surface reaction CCHCHCHC* + O* ⟶ CCHCHCC* + OH* on the Ru(101̄5) slab by optB88-vdW//rev-vdW-DF2 (remark: not checked against measurements) => reaction energy for separately adsorbed reactants and products 0.58 eV
clean copper (111) surface, reaction SiMe3(NHSiMe3) → hmds* + H* (by N-H scission; SiMe3(NHSiMe3) = hexamethyldisilazane), 0.88 nm² cell by RPBE//r²SCAN+rVV10 (remark: not checked against measurements) => reaction energy to the adsorbed products relative to the separated reactants (annealed surface) 2.66 eV
α-cristobalite SiO2(101) with 4.9 single silanols per nm², reaction O-Zr(NMe2)3* → O-Zr(NMe2)(NMeCH2)* + HNMe2 (hydrogen transfer between ligands; following O-H* + Zr(NMe2)4 → O-Zr(NMe2)3* + HNMe2; the grafted Zr is bonded to one O and one OH of the surface), 1.63 nm² cell by HSE06-D3(BJ)//r²SCAN+rVV10 (remark: not checked against measurements; other bonds change too) => reaction energy ΔEr to the isolated products 0.93 eV, reaction energy ΔE before by-product desorption, products adsorbed 0.31 eV, energy required to desorb the gaseous product 0.62 eV
the reaction SiH2OC(CH3)(CHC(CH3)(O))* → acac* + SiH2* on Mo(321), acac: acetylacetonate by optB88-vdW//rev-vdW-DF2 (remark: not checked against measurements) => reaction energy for separately adsorbed reactants and products -0.63 eV
cyclo[C(C)CCHCHCH]* → CCHCHCHCC* on Rh(111) by RPBE//rev-vdW-DF2 (remark: not checked against measurements) => reaction energy for separately adsorbed reactants and products -0.63 eV